PBEsol+D3(BJ) gives the (100) facet of ordered In$_{0.2}$Ga$_{0.8}$P$_{0.2}$As$_{0.8}$ (space group Imm2, orthorhombic) (film thickness 8.1 Å) an electron affinity of 3.92 eV.
vdW-DF-C09 gives PdAgTl$_2$Cl$_6$ (space group I4/m, tetragonal) a density of states within about 0.4 eV of the Fermi level of 0.222 states/eV per atom.